DFT results

baddeleyite-type hafnium(IV) oxide, Ta-Sr pair (Ta_Hf–Sr_Hf), charge 0, spin 1/2, about C1 symmetry, nucleus: Hf with 7 O at 2.03 to 2.27 Å, 3.89 Å from the atom with the most spin by PBEsol on HSE06 geometries (remark: the isotropic part lacks core polarization) => isotropic hyperfine coupling constant of ¹⁷⁷Hf 3.20 MHz, dipolar ¹⁷⁷Hf hyperfine coupling constant T (A∥ = a_iso + 2T) 3.50 MHz